a-InGaZnO4 at a low density of 5.24 g/cm³, Zn atom (bonded to 4 O; 3.04 Å from the defect) at interstitial H (charge -1; as a hydroxyl; nearest metals Zn at 2.5 Å, In at 2.7 Å, In at 2.9 Å, Zn at 3.0 Å and In at 3.4 Å) by DFT (r2SCAN) (remark: not checked against measurements; a learned potential made the glass; the structure isn't a minimum in HSE06; it may ionize in a larger cell; metals trap two of the electrons, and in HSE06 such forms are almost never as stable as charge +1; without the cell's charged background, about 0.2 eV higher per unit of positive charge; with the core hole its sign may differ) → initial-state Zn 1s core-level binding energy shift relative to the Zn average in the defect-free film 0.17 eV, initial-state zinc 1s core-electron binding energy minus that of the same atom without the defect -0.10 eV